Compound & Symmetry & Case & Method & Remark & Axial hyperfine parameter b of ⁹¹Zr (defined by A∥ = a + 2b) [MHz] \\
\hline
HfZrO₄ (HZO) & Pc & substitutional Zn on the Hf site, polar orthorhombic phase, Hf and Zr in alternate (001) planes, charge -1, spin 1/2, about C1 symmetry, nucleus: Zr with 7 O at 2.01 to 2.28 Å, 2.28 Å from the atom with the most spin & DD-PBE0 on HSE06 geometries & this charge is never the stable one; the isotropic part lacks core polarization & 0.22 \\
monoclinic zirconia & P2₁/c & substitutional Os on the Zr site, charge -3, spin 1/2, about C1 symmetry, nucleus: Zr with 7 O at 2.10 to 2.25 Å, 2.9 Å from the atom with the most spin & PBEsol on HSE06 geometries & hardly checked against measurements for such a metal; this charge is never the stable one; the isotropic part lacks core polarization & 0.93 \\